DFT results

Within r2SCAN+rVV10, adsorbed HI on the hydroxylated (1̄11) surface of monoclinic ZrO₂, with 4.5 bridging OH groups per nm² (undissociated, 0.75 molecules/nm²) (remark: not checked against measurements; at best metastable, as a reacted form is lower in r2SCAN+rVV10) is found to have an adsorption energy E_ads (negative = exothermic) of -0.49 eV. SiH₃Cl adsorbed on silanol-terminated α-quartz SiO₂(0001), 9.7 geminal Si–OH nm⁻² (undissociated, 0.70 molecules/nm²) was studied in HSE06-D3//r2SCAN+rVV10 (remark: the same calculation in r2SCAN+rVV10 missed its lab check), where its adsorption energy E_ads (negative = exothermic) equals -0.31 eV. H₂O(ads) on Si-terminated MoSi₂(112), tetragonal phase was studied in RPBE//rev-vdW-DF2 (remark: the same calculation in rev-vdW-DF2 missed its lab check), where its E_ads (negative if bound) equals -0.13 eV. Within HSE06-D3//r2SCAN+rVV10, trimethyl(pyrrolidino)silane adsorbed on Si0.5Ge0.5(100)-(2×1), with one H on each dimer atom (undissociated, 0.82 molecules/nm²) (remark: not checked against measurements; one random arrangement of the alloy) is found to have an adsorption energy E_ads (negative = exothermic) of -0.67 eV. Co(CO)₃(NO) on Si-terminated CoSi₂(111) was studied in r2SCAN+rVV10//rev-vdW-DF2 (remark: the same calculation in rev-vdW-DF2 missed its lab check), where its E_ads (negative if bound) equals -0.46 eV and its formation energy relative to Co(s), CH₄(g), H₂O(g), NH₃(g) and H₂(g) equals 9.59 eV. HfCl₄ adsorbed on F-terminated Si(100)-(2×1) with one F per dimer atom (undissociated, 0.85 molecules/nm²) was studied in RPBE-D3//r2SCAN+rVV10 (remark: not checked against measurements; at best metastable, as a reacted form is lower in r2SCAN+rVV10), where its adsorption energy E_ads (negative = exothermic) equals -0.23 eV. Within rev-vdW-DF2, TaCl₄ on Si-terminated TaSi₂(101̄2) (remark: this method missed its lab check; some starts fell apart, so it may be short-lived) is found to have an E_ads (negative if bound) of -2.58 eV and a formation energy with Ta(s), HCl(g) and H₂(g) as reference states of -4.85 eV. Within HSE06-D3//r2SCAN+rVV10, hydroxylated bixbyite In₂O₃(111) (3.4 bridging OH per nm²) with adsorbed HBr (undissociated, 0.56 molecules/nm²) (remark: not checked against measurements; at best metastable, as a reacted form is lower in r2SCAN+rVV10) is found to have an adsorption energy E_ads (negative = exothermic) of -0.39 eV. Within ωB97M-V//r2SCAN+rVV10, atomic N adsorbed on hydroxylated anatase TiO2(001), with 4.7 terminal OH per nm² (0.78 adsorbates per nm²) (remark: not checked against measurements; the real surface's reconstruction is left out; at best metastable, as a reacted form is lower in r2SCAN+rVV10; a bond of the surface opens) is found to have an adsorption energy E_ads (negative = exothermic) of -1.12 eV and an adsorption energy E_ads, with ½ E(N₂) as the adsorbate reference of 3.89 eV. Within CCSD(T)-corrected RPA+rSE//r2SCAN+rVV10, the β-Si₃N₄(0001) surface bearing 6.0 NH₂ and 6.0 NH per nm², with adsorbed CO (undissociated, 0.67 molecules/nm²) (remark: not checked against measurements; at best metastable, as a reacted form is lower in r2SCAN+rVV10) is found to have an adsorption energy E_ads (negative = exothermic) of -0.12 eV. Within RPBE//rev-vdW-DF2, SiBr₄(ads) on Si-terminated TiSi₂(111), C54 phase (remark: the same calculation in rev-vdW-DF2 missed its lab check) is found to have an E_ads (negative if bound) of 0.26 eV and a formation energy taking HBr(g), SiH₄(g) and H₂(g) as reference states of -2.38 eV. Within ωB97M-V//r2SCAN+rVV10, benzaldehyde adsorbed on amorphous HfO2 with 6.7 OH per nm² (coverage 0.84 per nm², intact) (remark: not checked against measurements; one small patch, and a learned potential made the glass) is found to have an adsorption energy E_ads (negative = exothermic) of -1.48 eV. N₂/Mo(111) was studied in rev-vdW-DF2 (remark: this method missed its lab check), where its E_ads (negative if bound) equals -1.41 eV and its formation energy w.r.t. NH₃(g) + H₂(g) equals 0.28 eV. Cu(hfac)2 adsorbed on Cu(111) (hfac: hexafluoroacetylacetonate) was studied in RPBE//rev-vdW-DF2 (remark: the same calculation in rev-vdW-DF2 missed its lab check), where its E_ads (negative if bound) equals 0.42 eV and its formation energy relative to Cu(s), H₂O(g), CH₄(g), HF(g) and H₂(g) equals 24.07 eV. RuCp2 adsorbed on hydroxylated α-Al2O3(0001), with 15.3 bridging OH per nm² (undissociated, 0.73 molecules/nm²) was studied in HSE06-D3//r2SCAN+rVV10 (remark: not checked against measurements), where its adsorption energy E_ads (negative = exothermic) equals -0.92 eV. Within rev-vdW-DF2, N2 adsorbed on Si-terminated tetragonal WSi2(112) (remark: this method missed its lab check) is found to have an E_ads (negative if bound) of -0.13 eV and a formation energy w.r.t. NH₃(g) + H₂(g) of 1.56 eV. Within RPBE, NH on Ru(0001) with every fcc hollow filled by H (undissociated, 0.99 molecules/nm²) (remark: not checked against measurements; at best metastable, as a reacted form is lower in r2SCAN+rVV10; a bond of the surface opens) is found to have an adsorption energy E_ads (negative = exothermic) of -3.42 eV. Within HSE06-D3//r2SCAN+rVV10, aniline adsorbed on bare amorphous InGaZnO4 (undissociated, 0.86 molecules/nm²) (remark: not checked against measurements; one small patch, and a learned potential made the glass) is found to have an adsorption energy E_ads (negative = exothermic) of -2.06 eV. CH3CN adsorbed on Al/Co-terminated CoAl(110) was studied in RPBE//rev-vdW-DF2 (remark: the same calculation in rev-vdW-DF2 missed its lab check), where its E_ads (negative if bound) equals -1.17 eV and its formation energy taking CH₄(g), NH₃(g) and H₂(g) as reference states equals 2.32 eV. Within r2SCAN+rVV10, H2O adsorbed on AlN(10-10), with one NH2 on each top Al and one H on each top N (coverage 1.08 per nm², intact) (remark: not checked against measurements) is found to have an adsorption energy E_ads (negative = exothermic) of -0.58 eV. HNMe2 adsorbed on diamond(100)-(2×1), with one H on each dimer atom (undissociated, 0.99 molecules/nm²) was studied in HSE06-D3//r2SCAN+rVV10 (remark: not checked against measurements), where its adsorption energy E_ads (negative = exothermic) equals -0.29 eV. Within RPBE-D3//r2SCAN+rVV10, AlMe3 adsorbed on bare tetragonal SrTiO3(001), TiO2-ended (undissociated, 0.83 molecules/nm²) (remark: not checked against measurements; the real surface's reconstruction is left out; counts from the monomer, though the vapour can be largely dimers; at best metastable, as a reacted form is lower in r2SCAN+rVV10) is found to have an adsorption energy E_ads (negative = exothermic) of -2.05 eV. Within rev-vdW-DF2, C₂H₂ on δ-Ni₂Si(100), Ni-terminated, in the b < a < c axis setting (remark: this method missed its lab check) is found to have an E_ads (negative if bound) of -2.09 eV and a formation energy w.r.t. CH₄(g) + H₂(g) of 2.42 eV. SiH₂Cl₂ on hydroxyl-covered wurtzite ZnO (101̄0) with μ1-OH, bridging OH and H₂O densities of 3.0, 3.0 and 3.0 nm⁻², respectively (undissociated, 0.75 molecules/nm²) was studied in ωB97M-V//r2SCAN+rVV10 (remark: not checked against measurements; at best metastable, as a reacted form is lower in r2SCAN+rVV10), where its adsorption energy E_ads (negative = exothermic) equals -1.09 eV.